Relaxed structures from a DFT study of Cd on In's site at the P core of the 90° Shockley partial in InP (F-43m)

They can include metastable forms and reference structures, such as a clean host or a free molecule. Learned potentials proposed many of the starting structures, and made any amorphous part.

The defect in the dipole's cell (CdIn287P288, charge -1), relaxed in r2SCAN:
576
Lattice="20.4103 -20.5032 0.021 22.9027 20.5032 -0.0398 0 0 16.707" pbc="T T T"
P 11.416 -10.663 0.022
P 21.139 -7.263 0.001
P 28.312 -7.259 0
In 8.951 -6.363 0.016
In 23.549 -6.398 -0.001
In 30.713 -6.414 0.022
P 30.807 -3.85 0.007
P 37.694 -3.94 0.005
P 8.851 -3.808 0.014
P 23.7 -3.837 -0.006
In 3.962 -2.976 0.007
In 18.933 -2.987 -0.005
In 1.104 0.427 0.004
In 8.184 0.407 0.033
P 36.859 2.925 -0.018
P 22.074 2.988 -0.013
In 17.377 3.899 -0.007
In 24.492 3.864 -0.016
P 17.442 6.442 0.004
P 24.601 6.421 -0.008
P 31.876 6.38 0.044
In 19.833 7.28 -0.006
In 27.024 7.266 -0.003
In 34.304 7.253 -0.011
P 12.647 9.789 -0.014
P 19.842 9.83 0.004
P 27.054 9.829 -0.006
In 15.041 10.628 0.031
In 22.237 10.693 -0.009
In 29.472 10.69 0.007
P 22.182 13.25 -0.014
P 29.439 13.253 -0.015
In 17.391 14.023 -0.001
In 24.586 14.106 -0.02
In 19.632 17.495 -0.028
P 3.53 -0.439 0.067
In 31.877 3.796 0.083
P 15.004 13.172 0.087
In 14.545 0.592 0.194
In 33.213 -3.036 0.297
P 33.967 -0.592 0.932
In 12.055 0.595 1.461
P 36.033 -0.645 1.764
P 12.754 -3.717 1.927
In 12.673 -6.296 2.029
P 30.063 -0.49 1.999
In 25.398 0.445 1.983
In 40.839 0.445 2.04
P 11.424 3.038 2.011
In 6.752 3.897 2.03
In 13.786 3.941 2.045
In 9.064 7.282 2.028
P 22.838 20.058 2.048
P 17.614 -17.508 2.086
In 20.024 -16.651 2.093
P 19.909 -14.095 2.091
P 27.081 -14.059 2.065
In 15.022 -13.272 2.095
In 22.315 -13.242 2.09
P 15.034 -10.689 2.092
P 22.286 -10.684 2.087
P 29.448 -10.679 2.076
In 31.859 -9.897 2.087
In 10.215 -9.76 2.115
In 17.461 -9.827 2.093
In 24.685 -9.82 2.087
P 31.847 -7.36 2.092
P 17.518 -7.259 2.098
P 24.725 -7.265 2.085
P 10.232 -7.172 2.102
In 19.945 -6.406 2.091
In 27.126 -6.417 2.082
P 27.236 -3.86 2.072
P 5.221 -3.812 2.107
P 20.102 -3.845 2.095
In 36.522 -3.152 2.115
In 22.528 -2.968 2.077
In 29.635 -3.029 2.085
In 7.645 -2.912 2.141
In 15.282 -2.928 2.057
P 15.907 -0.442 2.115
P 22.953 -0.428 2.055
In 4.781 0.433 2.131
In 18.281 0.424 2.105
P 4.389 2.979 2.07
P 18.508 2.981 2.081
P 25.711 2.993 2.059
In 35.53 3.705 2.071
In 28.17 3.822 2.063
In 20.901 3.852 2.081
P 35.503 6.312 2.065
P 21.006 6.409 2.085
P 28.243 6.393 2.08
P 13.84 6.474 2.081
In 30.675 7.25 2.133
In 16.245 7.262 2.092
In 23.406 7.28 2.082
P 16.244 9.806 2.115
P 23.437 9.839 2.082
P 30.703 9.832 2.098
In 18.635 10.659 2.094
In 25.847 10.699 2.081
P 18.585 13.208 2.098
P 25.811 13.261 2.072
In 20.968 14.086 2.078
In 28.227 14.131 2.077
P 20.837 16.64 2.06
In 23.221 17.512 2.051
In 34.23 -6.54 2.225
P 33.021 2.884 2.239
P 7.236 -0.373 2.252
P 34.171 -4.01 2.412
In 32.383 0.393 2.658
P 12.319 -0.418 3.853
In 28.839 0.43 4.027
In 37.078 0.413 3.989
In 11.645 -2.883 4.087
P 26.451 -0.437 4.125
P 39.565 -0.44 4.063
P 14.923 2.971 4.118
P 36.841 2.962 4.146
P 7.873 3.107 4.141
In 39.277 3.832 4.129
In 10.265 3.94 4.11
P 10.255 6.481 4.118
P 24.437 16.65 4.143
In 19.638 17.525 4.138
P 21.223 -17.518 4.18
In 23.623 -16.66 4.182
P 16.271 -14.108 4.178
P 23.504 -14.105 4.178
In 18.69 -13.25 4.178
In 25.899 -13.25 4.171
P 11.42 -10.68 4.194
P 18.675 -10.689 4.176
P 25.854 -10.698 4.173
In 28.251 -9.869 4.168
In 13.833 -9.769 4.171
In 21.089 -9.833 4.175
P 21.142 -7.273 4.173
P 28.251 -7.328 4.173
P 13.861 -7.183 4.15
In 30.665 -6.586 4.185
In 16.312 -6.366 4.181
In 23.547 -6.402 4.17
In 9.031 -6.234 4.194
P 30.643 -4.064 4.164
P 37.708 -3.915 4.217
P 16.433 -3.803 4.188
P 23.692 -3.846 4.164
P 9.066 -3.627 4.199
In 3.936 -2.986 4.184
In 18.901 -2.967 4.176
In 26.099 -2.984 4.157
P 3.536 -0.444 4.175
P 19.364 -0.435 4.232
In 1.13 0.434 4.152
In 14.716 0.399 4.192
In 21.795 0.435 4.172
P 22.089 2.986 4.163
P 29.357 2.952 4.18
In 17.311 3.829 4.161
In 24.507 3.856 4.15
P 17.408 6.388 4.18
P 24.616 6.42 4.163
P 31.877 6.354 4.242
In 19.803 7.247 4.172
In 34.309 7.232 4.16
In 12.653 7.288 4.168
In 27.036 7.281 4.163
P 12.64 9.827 4.174
P 19.828 9.802 4.178
P 27.08 9.852 4.164
In 15.051 10.611 4.214
In 22.222 10.677 4.171
In 29.501 10.739 4.176
P 22.174 13.234 4.165
P 29.508 13.321 4.159
In 17.395 14.037 4.195
In 24.574 14.095 4.158
In 31.855 3.77 4.323
P 15.027 13.147 4.269
In 8.359 0.589 4.38
In 32.934 -3.123 4.486
P 32.249 -0.636 5.14
In 10.844 0.589 5.65
P 30.167 -0.631 5.95
P 36.122 -0.503 6.145
In 40.814 0.431 6.15
In 29.588 -3.126 6.241
In 25.361 0.46 6.24
P 11.43 3.038 6.174
In 20.89 3.837 6.247
In 13.821 3.856 6.221
In 28.132 3.856 6.242
P 13.834 6.412 6.238
In 9.065 7.277 6.22
In 23.403 7.266 6.249
P 25.802 13.244 6.243
In 28.215 14.11 6.24
P 20.834 16.652 6.231
In 23.22 17.524 6.23
P 22.848 20.074 6.196
P 17.594 -17.518 6.262
In 20.011 -16.663 6.267
P 19.898 -14.104 6.269
P 27.081 -14.065 6.273
In 22.307 -13.252 6.268
In 15.067 -13.227 6.267
P 15.051 -10.658 6.256
P 22.276 -10.693 6.267
P 29.45 -10.679 6.26
In 31.854 -9.875 6.288
In 10.217 -9.767 6.281
In 17.477 -9.817 6.263
In 24.676 -9.829 6.259
P 17.53 -7.257 6.255
P 24.708 -7.276 6.262
P 31.845 -7.336 6.299
P 10.231 -7.179 6.278
In 19.954 -6.406 6.26
In 27.111 -6.449 6.264
In 12.672 -6.3 6.263
P 20.108 -3.85 6.253
P 27.192 -3.896 6.26
P 5.201 -3.84 6.263
P 12.742 -3.716 6.268
In 36.504 -3.05 6.283
In 22.532 -2.977 6.255
In 7.613 -2.918 6.264
In 15.249 -2.914 6.299
P 6.991 -0.43 6.314
P 22.954 -0.439 6.258
In 4.622 0.427 6.297
In 18.121 0.429 6.306
P 4.379 2.985 6.257
P 18.484 2.975 6.254
P 25.69 3.005 6.251
In 35.635 3.836 6.277
In 6.753 3.888 6.256
P 21 6.398 6.257
P 28.232 6.418 6.26
P 35.552 6.4 6.253
In 16.23 7.243 6.271
In 30.665 7.267 6.305
P 16.241 9.791 6.3
P 23.433 9.826 6.255
P 30.7 9.843 6.27
In 18.635 10.644 6.268
In 25.844 10.684 6.251
P 18.595 13.193 6.272
In 20.971 14.093 6.251
In 34.238 -6.528 6.371
P 15.66 -0.377 6.415
P 33.215 2.937 6.43
P 34.187 -3.986 6.492
In 33.84 0.458 6.836
P 10.574 -0.434 8.027
In 29.127 0.436 8.188
In 37.352 0.398 8.184
In 25.892 -13.201 8.346
P 25.873 -10.652 8.349
In 28.278 -9.818 8.346
P 13.894 -7.231 8.327
In 16.335 -6.398 8.349
P 16.486 -3.844 8.344
P 23.696 -3.838 8.347
In 18.931 -2.988 8.349
In 26.104 -2.959 8.342
In 11.271 -2.902 8.259
P 19.364 -0.454 8.342
P 39.743 -0.455 8.283
P 26.637 -0.431 8.256
In 21.768 0.439 8.326
P 7.931 2.983 8.322
P 22.072 2.988 8.34
P 29.389 2.979 8.308
P 15.001 3.105 8.334
In 39.284 3.848 8.327
In 10.292 3.894 8.274
In 17.377 3.898 8.348
In 24.489 3.865 8.337
P 10.253 6.441 8.3
P 24.599 6.421 8.345
In 12.655 7.248 8.325
In 34.305 7.246 8.349
In 19.834 7.278 8.349
P 12.648 9.79 8.339
P 27.052 9.83 8.346
In 22.237 10.692 8.344
P 22.184 13.249 8.34
P 29.439 13.254 8.337
In 24.587 14.106 8.333
P 24.456 16.662 8.316
In 19.634 17.493 8.327
P 21.213 -17.52 8.358
In 23.61 -16.658 8.361
P 16.275 -14.094 8.362
P 23.508 -14.098 8.356
In 18.695 -13.241 8.361
P 11.416 -10.669 8.375
P 18.673 -10.678 8.357
In 13.841 -9.802 8.352
In 21.088 -9.825 8.355
P 21.138 -7.264 8.355
P 28.305 -7.264 8.354
In 8.951 -6.363 8.368
In 23.548 -6.399 8.352
In 30.706 -6.428 8.378
P 30.784 -3.864 8.366
P 37.69 -3.931 8.361
P 8.852 -3.808 8.367
In 3.964 -2.975 8.36
P 3.533 -0.438 8.419
In 1.108 0.429 8.355
In 8.184 0.408 8.387
P 36.871 2.934 8.351
P 17.442 6.441 8.358
P 31.88 6.361 8.39
In 27.02 7.268 8.351
P 19.843 9.827 8.358
In 15.042 10.628 8.388
In 29.471 10.692 8.358
P 15.004 13.175 8.447
In 17.39 14.026 8.354
In 14.545 0.592 8.548
In 31.871 3.777 8.471
In 33.188 -3.082 8.652
P 33.927 -0.611 9.27
In 12.055 0.596 9.815
P 36.001 -0.625 10.114
P 12.754 -3.717 10.28
P 30.048 -0.496 10.347
In 25.385 0.447 10.339
P 17.617 -17.507 10.446
In 20.027 -16.65 10.449
P 19.909 -14.095 10.446
P 27.081 -14.059 10.419
In 22.315 -13.242 10.444
P 15.034 -10.689 10.447
P 22.285 -10.685 10.44
P 29.448 -10.68 10.429
In 31.86 -9.898 10.441
In 17.461 -9.827 10.448
In 24.684 -9.821 10.441
P 31.846 -7.362 10.447
P 24.722 -7.266 10.438
In 19.944 -6.406 10.445
In 27.123 -6.42 10.439
In 12.673 -6.296 10.382
P 27.23 -3.863 10.428
P 20.1 -3.846 10.449
In 22.526 -2.969 10.432
In 15.282 -2.929 10.411
P 22.944 -0.428 10.408
In 40.848 0.447 10.394
P 4.389 2.979 10.424
P 11.424 3.039 10.365
P 18.508 2.98 10.435
P 25.708 2.995 10.412
In 35.531 3.704 10.444
In 28.167 3.826 10.425
In 6.752 3.897 10.384
In 13.786 3.941 10.399
In 20.901 3.851 10.435
P 35.503 6.311 10.425
P 21.007 6.408 10.439
P 28.242 6.396 10.431
P 13.84 6.474 10.434
In 9.064 7.282 10.382
In 16.245 7.262 10.447
In 23.407 7.279 10.437
P 23.437 9.839 10.436
P 30.703 9.832 10.445
In 18.636 10.658 10.447
In 25.848 10.7 10.435
P 18.586 13.208 10.448
P 25.812 13.261 10.426
In 20.97 14.085 10.43
In 28.227 14.132 10.43
P 20.84 16.639 10.413
In 23.224 17.512 10.403
P 22.844 20.058 10.398
In 15.022 -13.272 10.453
In 10.215 -9.76 10.468
P 17.517 -7.259 10.452
P 10.232 -7.172 10.455
P 5.222 -3.812 10.46
In 36.508 -3.139 10.465
In 29.628 -3.034 10.454
In 7.646 -2.911 10.494
P 15.907 -0.442 10.469
In 4.782 0.433 10.485
In 18.281 0.423 10.459
In 30.675 7.25 10.479
P 16.244 9.807 10.471
In 34.225 -6.53 10.583
P 7.236 -0.373 10.605
P 33.022 2.88 10.607
P 34.159 -3.996 10.778
In 32.35 0.399 11.046
P 12.319 -0.418 12.206
In 11.645 -2.883 12.44
P 39.575 -0.441 12.407
In 28.827 0.431 12.38
In 37.082 0.405 12.397
P 21.223 -17.519 12.535
In 23.623 -16.66 12.537
P 16.271 -14.109 12.534
P 23.504 -14.106 12.532
In 18.69 -13.252 12.532
In 25.899 -13.251 12.525
P 11.42 -10.675 12.547
P 18.676 -10.69 12.53
P 25.853 -10.699 12.527
In 28.251 -9.871 12.522
In 13.833 -9.767 12.525
In 21.089 -9.833 12.529
P 21.141 -7.274 12.527
P 28.25 -7.331 12.527
P 13.862 -7.181 12.504
In 30.664 -6.588 12.542
In 16.312 -6.365 12.536
In 23.547 -6.403 12.524
In 9.031 -6.233 12.547
P 30.652 -4.072 12.519
P 16.433 -3.802 12.542
P 23.69 -3.847 12.519
In 3.936 -2.987 12.538
In 18.901 -2.966 12.531
In 26.097 -2.984 12.514
P 3.537 -0.445 12.528
P 26.44 -0.437 12.476
In 1.131 0.433 12.506
In 14.716 0.399 12.545
In 21.795 0.435 12.529
P 14.923 2.972 12.472
P 22.089 2.986 12.517
P 29.36 2.953 12.529
P 36.836 2.958 12.515
P 7.873 3.107 12.495
In 17.312 3.829 12.515
In 39.268 3.829 12.488
In 10.265 3.94 12.464
In 24.508 3.856 12.506
P 17.408 6.387 12.533
P 24.618 6.419 12.517
P 10.255 6.481 12.472
In 19.804 7.247 12.526
In 34.306 7.238 12.52
In 12.653 7.289 12.522
In 27.039 7.281 12.518
P 12.64 9.827 12.528
P 19.828 9.802 12.531
P 27.081 9.852 12.518
In 22.223 10.677 12.524
In 29.502 10.739 12.527
P 22.174 13.234 12.519
P 29.508 13.32 12.512
In 17.394 14.04 12.542
In 24.575 14.095 12.512
P 24.437 16.65 12.497
In 19.636 17.525 12.488
P 37.708 -3.916 12.558
P 9.066 -3.627 12.552
P 19.364 -0.435 12.587
P 31.871 6.371 12.585
In 15.049 10.618 12.567
P 15.024 13.155 12.624
In 8.358 0.589 12.734
In 31.862 3.79 12.701
In 32.923 -3.074 12.855
P 32.269 -0.608 13.498
In 10.844 0.589 14.004
P 30.172 -0.639 14.273
P 36.098 -0.532 14.497
In 40.812 0.425 14.505
P 11.43 3.038 14.528
P 22.849 20.073 14.549
P 17.592 -17.522 14.617
In 20.007 -16.665 14.621
P 19.898 -14.106 14.623
P 27.081 -14.065 14.627
In 22.306 -13.253 14.621
In 15.063 -13.224 14.621
P 15.053 -10.655 14.609
P 22.276 -10.693 14.62
P 29.45 -10.679 14.614
In 31.855 -9.873 14.643
In 10.217 -9.763 14.634
In 17.478 -9.815 14.617
In 24.675 -9.83 14.613
P 17.532 -7.255 14.609
P 24.709 -7.276 14.616
P 10.231 -7.175 14.632
In 19.956 -6.405 14.614
In 27.112 -6.449 14.618
In 12.672 -6.298 14.617
P 27.195 -3.897 14.614
P 5.201 -3.842 14.617
P 20.109 -3.849 14.607
P 12.743 -3.714 14.622
In 29.591 -3.126 14.59
In 22.533 -2.976 14.61
In 36.521 -3.036 14.63
In 7.612 -2.918 14.618
P 22.958 -0.439 14.614
In 25.367 0.459 14.601
P 4.379 2.984 14.611
P 18.485 2.975 14.608
P 25.692 3.004 14.605
In 20.892 3.838 14.601
In 35.582 3.832 14.631
In 6.753 3.888 14.61
In 13.821 3.856 14.575
In 28.136 3.852 14.594
P 13.834 6.412 14.592
P 21.001 6.399 14.611
P 28.235 6.416 14.614
P 35.554 6.405 14.607
In 16.229 7.244 14.623
In 9.065 7.278 14.574
In 23.405 7.266 14.604
P 23.434 9.827 14.609
P 30.699 9.849 14.623
In 18.634 10.645 14.62
In 25.845 10.684 14.605
P 18.593 13.194 14.621
P 25.802 13.244 14.598
In 20.969 14.094 14.604
In 28.216 14.109 14.594
P 20.832 16.651 14.582
In 23.218 17.523 14.582
P 31.847 -7.336 14.654
In 34.234 -6.506 14.725
In 15.25 -2.913 14.653
P 6.99 -0.431 14.668
In 4.621 0.426 14.651
In 18.122 0.43 14.66
In 30.667 7.273 14.658
P 16.241 9.792 14.651
P 34.196 -3.971 14.842
P 15.661 -0.376 14.769
P 33.178 2.951 14.767
Cd 33.842 0.502 15.224
P 10.573 -0.434 16.381
In 29.163 0.43 16.516
In 37.336 0.382 16.503
In 11.27 -2.902 16.613
P 39.741 -0.455 16.639
P 26.658 -0.43 16.611
In 10.291 3.894 16.628
P 21.213 -17.521 16.711
In 23.61 -16.658 16.715
P 16.274 -14.097 16.713
P 23.509 -14.098 16.71
In 18.692 -13.242 16.713
In 25.893 -13.2 16.699
P 18.673 -10.679 16.71
P 25.875 -10.65 16.702
In 13.842 -9.799 16.705
In 21.088 -9.825 16.709
In 28.28 -9.814 16.699
P 13.895 -7.228 16.681
In 16.336 -6.396 16.702
P 16.487 -3.842 16.698
In 26.109 -2.954 16.694
P 19.367 -0.453 16.697
In 21.771 0.439 16.681
P 7.931 2.983 16.676
P 29.396 2.978 16.66
P 15.001 3.105 16.687
In 39.266 3.842 16.675
P 10.253 6.441 16.654
In 12.655 7.248 16.679
P 24.454 16.662 16.67
